Simulation summary

monoclinic SrPu₄O₁₂ (space group No. 12) was studied in DFT-r2SCAN, where its density of states effective mass for electrons equals 6.9 m_0, its N_c at 300 K equals 4.5e+20 per cm³, its spacing of the two lowest conduction bands in the spin channel of the CBM equals 0.13 eV, its m_h equals 4.1 m_0, its density of states effective mass of holes equals 5.4 m_0 and its valence-band effective DOS at 300 K equals 3.1e+20 per cm³.
Within DFT-r2SCAN, monoclinic SrTi₂F₁₀ (space group No. 15) is found to have a density of states effective mass for electrons of 7.2 m_0, a N_c at 300 K of 4.8e+20 per cm³, a CB1–CB2 separation of 0.00 eV, a m_h of 23 m_0, a density of states effective mass of holes of 26 m_0 and a valence-band effective DOS at 300 K of 3.2e+21 per cm³.
Within DFT-r2SCAN, orthorhombic Ba₂La₄CuPtO₁₀ (space group No. 65) is found to have a density of states effective mass for electrons of 15 m_0, a N_c at 300 K of 1.5e+21 per cm³, a spacing of the two lowest conduction bands in the spin channel of the CBM of 1.21 eV, an opposite-spin CB edge relative to the overall CB minimum of 1.15 eV, a m_h of 4.1 m_0 and a density of states effective mass of holes of 5.4 m_0.
Ca6Se5S (space group C2/m) was studied in r2SCAN+rVV10, where its density of states effective mass for electrons equals 1.0 m_0, its N_c at 300 K equals 2.6e+19 per cm³, its CB1–CB2 separation equals 0.62 eV, its m_h equals 0.77 m_0, its density of states effective mass of holes equals 1.4 m_0 and its valence-band effective DOS at 300 K equals 4.1e+19 per cm³.
Within r2SCAN+rVV10, monoclinic RbAgZrTe₃ (space group No. 11) is found to have a density of states effective mass for electrons of 0.97 m_0, a N_c at 300 K of 2.4e+19 per cm³, a CB1–CB2 separation of 0.10 eV, a m_h of 0.45 m_0, a density of states effective mass of holes of 0.81 m_0 and a valence-band effective DOS at 300 K of 1.8e+19 per cm³.
Within r2SCAN+rVV10, triclinic C₇H₈N₂O₄ (space group No. 2) is found to have a density of states effective mass for electrons of 2.7 m_0, a N_c at 300 K of 1.1e+20 per cm³, a CB1–CB2 separation of 0.41 eV, a m_h of 4.6 m_0, a density of states effective mass of holes of 5.3 m_0 and a valence-band effective DOS at 300 K of 3e+20 per cm³.
orthorhombic Cs₂PbI₃Cl (space group No. 71) was studied in r2SCAN+rVV10, where its density of states effective mass for electrons equals 1.1 m_0, its N_c at 300 K equals 2.9e+19 per cm³, its CB1–CB2 separation equals 0.32 eV, its m_h equals 0.32 m_0, its density of states effective mass of holes equals 0.94 m_0 and its valence-band effective DOS at 300 K equals 2.3e+19 per cm³.
Within DFT-r2SCAN, tetragonal Ba₅Dy₈Zn₄O₂₁ (space group No. 87) is found to have a density of states effective mass for electrons of 3.2 m_0, a N_c at 300 K of 1.4e+20 per cm³, a CB1–CB2 separation of 0.26 eV, a m_h of 1.5 m_0, a density of states effective mass of holes of 2.2 m_0 and a valence-band effective DOS at 300 K of 8.2e+19 per cm³.
triclinic C₁₅H₁₃ClO₅ (space group No. 2) was studied in r2SCAN+rVV10, where its density of states effective mass for electrons equals 9.8 m_0, its N_c at 300 K equals 7.7e+20 per cm³, its CB1–CB2 separation equals 0.01 eV, its m_h equals 31 m_0, its density of states effective mass of holes equals 11 m_0 and its valence-band effective DOS at 300 K equals 8.7e+20 per cm³.
Within DFT-r2SCAN, Na2ScInSi4O12 (space group C2) is found to have a density of states effective mass for electrons of 0.51 m_0, a N_c at 300 K of 9e+18 per cm³, a CB1–CB2 separation of 0.70 eV, a m_h of 5.3 m_0, a density of states effective mass of holes of 7.1 m_0 and a valence-band effective DOS at 300 K of 4.8e+20 per cm³.
NaAg(NO2)2 (space group Fdd2) was studied in DFT-r2SCAN, where its density of states effective mass for electrons equals 9.6 m_0, its N_c at 300 K equals 7.5e+20 per cm³, its CB1–CB2 separation equals 0.00 eV, its m_h equals 5.6 m_0, its density of states effective mass of holes equals 8.3 m_0 and its valence-band effective DOS at 300 K equals 6e+20 per cm³.
Within r2SCAN+U, tetragonal Mg₆NiCrO₈ (space group No. 123) is found to have a density of states effective mass for electrons of 2.9 m_0, a N_c at 300 K of 1.3e+20 per cm³, a spacing of the two lowest conduction bands in the spin channel of the CBM of 0.28 eV, a m_h of 1.2 m_0, a density of states effective mass of holes of 3.6 m_0 and a valence-band effective DOS at 300 K of 1.7e+20 per cm³.
Ca2Al2O5 (space group Ima2) was studied in DFT-r2SCAN, where its density of states effective mass for electrons equals 0.49 m_0, its N_c at 300 K equals 8.7e+18 per cm³, its CB1–CB2 separation equals 1.66 eV, its m_h equals 1.4 m_0, its density of states effective mass of holes equals 3.1 m_0 and its valence-band effective DOS at 300 K equals 1.4e+20 per cm³.
monoclinic C₃H₃N₅O₄ (space group No. 14) was studied in r2SCAN+rVV10, where its density of states effective mass for electrons equals 8.9 m_0, its N_c at 300 K equals 6.6e+20 per cm³, its CB1–CB2 separation equals 0.00 eV, its m_h equals 7.1 m_0, its density of states effective mass of holes equals 9.5 m_0 and its valence-band effective DOS at 300 K equals 7.3e+20 per cm³.
orthorhombic CdSnP₁₄ (space group No. 62) was studied in DFT-r2SCAN, where its density of states effective mass for electrons equals 4.2 m_0, its N_c at 300 K equals 2.2e+20 per cm³, its CB1–CB2 separation equals 0.00 eV, its m_h equals 1.0 m_0, its density of states effective mass of holes equals 2.3 m_0 and its valence-band effective DOS at 300 K equals 9e+19 per cm³.
trigonal Cs₃LiMg₂Cl₈ (space group No. 164) was studied in r2SCAN+rVV10, where its density of states effective mass for electrons equals 0.44 m_0, its N_c at 300 K equals 7.2e+18 per cm³, its CB1–CB2 separation equals 1.14 eV, its m_h equals 15 m_0, its density of states effective mass of holes equals 18 m_0 and its valence-band effective DOS at 300 K equals 2e+21 per cm³.